Calculated properties

rev-vdW-DF2 run on Na2PtI6 (sodium platinum iodide) (space group R-3), two-dimensional structure, 2 layers finished: ionization potential = 6.42 eV
r²SCAN run on BiSeI (space group Pnma), (010) slab, 4.2 Å film finished: ionization potential = 6.34 eV [lab value: BiSeI (Pnma): ionisation energy = 6.3 eV (approximate, BiOI contamination on sample surface)]
PBEsol+D3(BJ) run on CaHI (space group P4/nmm), two-dimensional structure, 1 layer finished: ionization potential = 6.59 eV
GGA-PBEsol run on Cd4S3Te (space group R3m), (11-20) surface, 6.3 Å film finished: ionization potential = 5.64 eV
WC run on GaAlAsSb (space group Pmc21), (010) slab, 14.4 Å film finished: ionization potential = 4.52 eV
vdW-DF-cx run on TiSn4S9Se (space group Cm), two-dimensional structure, 2 layers finished: ionization potential = 6.14 eV
HISS run on In4AlPAs4 (space group I-4m2), (100) slab, 8.4 Å film finished: ionization potential = 5.68 eV
HSE03 run on Rb2LiCrI6 (rubidium lithium chromium iodide), thin (10-10)-oriented layer, about 14 Å thick (on the ordered crystal's own axes), with Br for the outermost I finished: ionization potential = 5.66 eV
PBEsol+D3 run on In5P2As2Sb (space group Cm), (010) slab, 6.5 Å film finished: ionization potential = 4.92 eV
TASK run on ZrGeO4 (space group I41/a), (101) slab, 13.3 Å film finished: ionization potential = 6.20 eV
HSE12s run on CdHg2SeTe2 (space group Cmc21), (010) slab, 3.9 Å film finished: ionization potential = 5.67 eV
HISS+SOC run on SrYAuSe3 (strontium yttrium gold selenide), thin (010)-oriented layer, about 8 Å thick (on the ordered crystal's own axes) finished: ionization potential = 6.40 eV
HSE run on LaCoPoO6 (space group P312), (11-20) slab, 5.2 Å film finished: ionization potential = 6.90 eV
r²SCAN run on CdHgZn3Se5 (cadmium mercury zinc selenide) (space group Imm2), (100) slab, 8.2 Å film finished: ionization potential = 5.66 eV
TASK run on Sr3In2P4 (strontium indium phosphide) (space group Pnnm), (001) slab, 6.4 Å film finished: ionization potential = 3.69 eV
r²SCAN run on Cs2AgAuTe2 (cesium silver gold telluride) (space group P-6m2), (11-20) slab, 4.7 Å film finished: ionization potential = 3.81 eV